{"compound": "Nb4CoGa", "space_group": "P4/nbm, #125", "method": "DFT (r2SCAN)", "density [g cm⁻³]": 8.46, "E_hull (compound itself excluded from the hull) [meV atom⁻¹]": 54, "cohesive energy of the solid [eV/atom]": 5.73, "density of states at the Fermi level [per eV per atom]": 0.67}
{"compound": "Ni6Cu2N", "space_group": "Fm-3m, #225", "method": "DFT (r2SCAN)", "density [g cm⁻³]": 8.88, "E_hull (compound itself excluded from the hull) [meV atom⁻¹]": 18, "cohesive energy of the solid [eV/atom]": 4.47, "density of states at the Fermi level [per eV per atom]": 0.68}
{"compound": "Y12Co35AuB24", "space_group": "Cmmm", "method": "DFT (r2SCAN)", "density [g cm⁻³]": 7.60, "E_hull (compound itself excluded from the hull) [meV atom⁻¹]": 62, "cohesive energy of the solid [eV/atom]": 5.48, "density of states at the Fermi level [per eV per atom]": 0.24}
{"compound": "delta-molybdenum mononitride", "space_group": "P6_3mc, #186", "method": "DFT (r2SCAN)", "density [g cm⁻³]": 9.09, "E_hull (compound itself excluded from the hull) [meV atom⁻¹]": 32, "cohesive energy of the solid [eV/atom]": 5.71, "density of states at the Fermi level [per eV per atom]": 0.35, "experiment": "MoN (phase not stated): density = 9180 kg/m³, or 9.18 g/cm³"}
{"compound": "CsSc2Zr2N5", "space_group": "R-3m, #166", "method": "DFT (r2SCAN)", "density [g cm⁻³]": 5.68, "E_hull (compound itself excluded from the hull) [meV atom⁻¹]": 26, "cohesive energy of the solid [eV/atom]": 6.12}
{"compound": "Mo3S7Br4", "space_group": "R-3m, #166", "method": "r2SCAN+D4", "density [g cm⁻³]": 3.51, "E_hull (compound itself excluded from the hull) [meV atom⁻¹]": 16}
{"compound": "Ti2ClF7", "space_group": "C2/c, #15", "method": "DFT (r2SCAN)", "density [g cm⁻³]": 2.75, "cohesive energy of the solid [eV/atom]": 5.07}
{"compound": "4H-aluminum nitride", "method": "DFT (r2SCAN)", "density [g cm⁻³]": 3.27, "E_hull (compound itself excluded from the hull) [meV atom⁻¹]": 13, "cohesive energy of the solid [eV/atom]": 5.81, "experiment": "AlN (hexagonal, P63mc): density = 3.26 g/cm³ (theoretical); AlN (wurtzite, P63mc): cohesive energy = 5.8 eV per atom"}
{"compound": "AcRu2Ge2", "space_group": "I4/mmm, #139", "method": "DFT (PBEsol)", "density [g cm⁻³]": 9.95, "density of states at the Fermi level [per eV per atom]": 0.37}
{"compound": "TcGaAl", "space_group": "P3_212, #153", "method": "r2SCAN+rVV10", "density [g cm⁻³]": 7.61, "cohesive energy of the solid [eV/atom]": 4.85, "density of states at the Fermi level [per eV per atom]": 0.626}
{"compound": "PbSbTeSeI", "space_group": "P321, #150", "method": "r2SCAN+rVV10", "density [g cm⁻³]": 6.34, "E_hull (compound itself excluded from the hull) [meV atom⁻¹]": 26, "cohesive energy of the solid [eV/atom]": 2.94}
{"compound": "Ta2SbO6F3", "space_group": "I222, #23", "method": "DFT (PBEsol)", "density [g cm⁻³]": 5.79, "E_hull (compound itself excluded from the hull) [meV atom⁻¹]": 32}
{"compound": "Hg3GeP2Se2", "space_group": "P-4m2", "method": "DFT (r2SCAN)", "density [g cm⁻³]": 7.19, "E_hull (compound itself excluded from the hull) [meV atom⁻¹]": 70, "cohesive energy of the solid [eV/atom]": 2.21, "density of states at the Fermi level [per eV per atom]": 0.11}
{"compound": "Co2SiP5", "space_group": "C2/m", "method": "DFT (r2SCAN)", "density [g cm⁻³]": 4.32, "E_hull (compound itself excluded from the hull) [meV atom⁻¹]": 95, "cohesive energy of the solid [eV/atom]": 4.26, "density of states at the Fermi level [per eV per atom]": 0.16}
{"compound": "BaCu2ZrS4", "space_group": "P222_1, #17", "method": "r2SCAN+rVV10", "density [g cm⁻³]": 4.04, "E_hull (compound itself excluded from the hull) [meV atom⁻¹]": 120, "cohesive energy of the solid [eV/atom]": 4.93}
{"compound": "Pr3ErO6", "space_group": "R-3, #148", "method": "DFT (r2SCAN)", "density [g cm⁻³]": 6.76, "E_hull (compound itself excluded from the hull) [meV atom⁻¹]": -6}
{"compound": "Ti4MoC5", "space_group": "R-3m", "method": "DFT (r2SCAN)", "density [g cm⁻³]": 5.68, "E_hull (compound itself excluded from the hull) [meV atom⁻¹]": 48, "cohesive energy of the solid [eV/atom]": 7.04, "density of states at the Fermi level [per eV per atom]": 0.21}
{"compound": "RbLa4As2Te3", "space_group": "P6_3/mmc, #194", "method": "DFT (r2SCAN)", "density [g cm⁻³]": 5.60, "E_hull (compound itself excluded from the hull) [meV atom⁻¹]": 31, "cohesive energy of the solid [eV/atom]": 4.71, "density of states at the Fermi level [per eV per atom]": 0.29}
{"compound": "BaPd", "space_group": "P6_3/mmc, #194", "method": "DFT (r2SCAN)", "density [g cm⁻³]": 6.50, "E_hull (compound itself excluded from the hull) [meV atom⁻¹]": -20, "cohesive energy of the solid [eV/atom]": 3.66, "density of states at the Fermi level [per eV per atom]": 0.23}
{"compound": "Rb2Li4O3", "space_group": "I4/mmm, #139", "method": "optB86b-vdW", "density [g cm⁻³]": 3.50, "E_hull (compound itself excluded from the hull) [meV atom⁻¹]": 31}
{"compound": "VNi12CuZn2", "space_group": "P4/mmm, #123", "method": "DFT (r2SCAN)", "density [g cm⁻³]": 9.06, "E_hull (compound itself excluded from the hull) [meV atom⁻¹]": 22, "cohesive energy of the solid [eV/atom]": 4.32, "density of states at the Fermi level [per eV per atom]": 0.62}
{"compound": "MnMo2O4", "space_group": "Fd-3m, #227", "method": "r2SCAN+U", "density [g cm⁻³]": 5.88, "E_hull (compound itself excluded from the hull) [meV atom⁻¹]": -41}
{"compound": "CaZr3N3H", "space_group": "Pm-3m, #221", "method": "DFT (r2SCAN)", "density [g cm⁻³]": 5.91, "E_hull (compound itself excluded from the hull) [meV atom⁻¹]": 300, "cohesive energy of the solid [eV/atom]": 5.77, "density of states at the Fermi level [per eV per atom]": 0.40}
{"compound": "Sr2BiGaS5", "space_group": "Pnma, #62", "method": "r2SCAN+rVV10", "density [g cm⁻³]": 4.59, "E_hull (compound itself excluded from the hull) [meV atom⁻¹]": 27, "cohesive energy of the solid [eV/atom]": 4.22}